DFT results

Calculations on the (100) As5Sc4Ti surface [I4/m] (8.4 Å thin film) with PET-OMat-S (machine-learned potential) yield an E_surf of 0.93 J m-2.

With DFT (LDA), we obtain for the (110) AlAuTa2 surface [P4/mmm] (4.0 Å thin film) (remark: doubtful: it includes the strain energy of another functional's geometry) an E_surf of 2.29 J m-2.